Ga3NPSb (P3m1), +2.25% [0001]/[11-20] shear strain
functional: PBEsol
remark: without LO-TO splitting
highest zone-center phonon: 558 cm-1

HfZr4Zn3 (P4/mmm)
functional: PET-OMat-S (machine-learned potential)
remark: without LO-TO splitting
highest zone-center phonon: 184 cm-1

MnSb2 (I4/mcm)
functional: PBEsol
density of states within about 0.2 eV of the Fermi level: 0.685 states/eV per atom
shear modulus (Hill average): 31.40 GPa
Young's modulus (Hill average): 82.02 GPa
elastic constant C11: 134.2 GPa
elastic constant C12: 25.87 GPa
elastic constant C13: 43.76 GPa

HgZn3S4 (P-43m)
functional: r2SCAN
volume: 21 Å³/atom

ordered Ge0.5Si0.5O2 (Cmmm)
functional: LAK
volume: 9 Å³/atom

BeZn3O4 (I-42m)
functional: HSE06
calculated smallest direct gap: 3.364 eV

RbCu3TeSe (P3m1)
functional: WC
electron effective mass: 0.45 m_e

Na2HgBr2Cl2 (Cmmm)
functional: Hartree-Fock
remark: doubtful: it includes the strain energy of another functional's geometry
energy of mixing from Na2HgBr4 and Na2HgCl4 in the Cmmm structure: -4.545 meV/atom

RbKAuAs (P21/m), ε_biax = -2.25% in the (010) plane
functional: optB88-vdW
volume: 31 Å³/atom

InGaAl4N3P3 (Cm), uniaxially strained by +3% along [100]
functional: r2SCAN
remark: without LO-TO splitting
highest zone-center phonon: 691 cm-1

Sn6S5Se (C2/m)
functional: PBEsol
bulk modulus: 60 GPa

AgSbS (C2/m), pressurized to 3 GPa
functional: PBEsol
lowest optical phonon at the zone centre (negative if imaginary): 39.40 cm⁻¹

LaCu (Cmcm)
functional: SevenNet-0 (machine-learned potential)
remark: doubtful: it relaxed to a cell whose proportions differ from the given one's by over 8%
volume: 25 Å³/atom

Ti2Pt2InSb (I-42d)
functional: r2SCAN+SOC
formation energy: -0.9 eV/atom

ScAg2Zn (Fm-3m)
functional: PET-OMAD-S (machine-learned potential)
lowest optical phonon at the zone centre (negative if imaginary): 98.70 cm⁻¹

BaSr2ZrAl2O9 (P-3m1)
functional: HSE12+SOC
calculated band gap: 0.0 eV

body-centered cubic V
functional: PBEsol
density of states within about 0.4 eV of the Fermi level: 1.634 states/eV per atom
Drude plasma energy (mean over directions): 8.411 eV
resistivity times mean free path, ρλ (mean over directions): 3.381 10⁻¹⁶ Ω m²
experiment: plasma energy = 5.29 eV (from infrared Drude fit, optical)

AuBiS2 (R-3m), -1.5% biaxial strain in the (0001) plane
functional: HSE06
remark: without LO-TO splitting
highest zone-center phonon: 391 cm-1

LiInS2 (P-4m2)
functional: HSE06
calculated smallest direct gap: 2.986 eV
experiment: LiInS2 (Pna21): band gap = 3.57 eV (298 K)

TaVWRu (P4mm), uniaxially strained by -4.5% along [110]
functional: PET-MAD-S 1.6 (machine-learned potential)
energy relative to the unstrained cell: 24.62 meV/atom
uniaxial stress, positive in tension: -11.56 GPa

Y3AlC (Pm-3m)
functional: r2SCAN
longitudinal speed of sound in a polycrystal: 6.375 km/s
transverse speed of sound in a polycrystal: 4.006 km/s
elastic Debye temperature: 459.4 K

MgSnO3 (Cmcm)
functional: r2SCAN
formation energy: -2.2 eV/atom

TiGaAl (P4/nmm), cell parameters taken from HfGaAl
functional: HSE06
calculated band gap: 0.0 eV

ScZrAu6 (P4/mmm), cell parameters taken from ScZrRh6
functional: HSE06
density of states within about 0.2 eV of the Fermi level: 0.605 states/eV per atom

SrBe2P2 (I4/mmm)
functional: SOGGA11
elastic Debye temperature: 433.0 K

Cs2GeF2Cl4 (I4/mmm)
functional: r2SCAN
lattice constant a: 7.055 Å
lattice constant c: 10.29 Å
density: 3.361 g/cm³
mean distance to the nearest neighbour: 2.425 Å
shortest distance from F to its first shell of neighbours: 1.801 Å
longest distance from F to its first shell of neighbours: 1.801 Å

BaSr2MgAg2 (I4mm)
functional: r2SCAN+SOC
volume: 33 Å³/atom

Al6N5P (P31m)
functional: r2SCAN
formation energy: -1.3 eV/atom

COS (R3m), pressurized to 4.5 GPa
functional: r2SCAN+D3(BJ)
lowest optical phonon at the zone centre (negative if imaginary): 173.8 cm⁻¹

K2CdSnS4 (C2)
functional: HSE06
formation energy: -1.0 eV/atom

Mg4NbBiN6 (Cm)
functional: PBEsol
elastic Debye temperature: 448.1 K

ZrMoSi2 (P21/m), on the lattice of ZrTiSi2
functional: HSE06
calculated band gap: 0.0 eV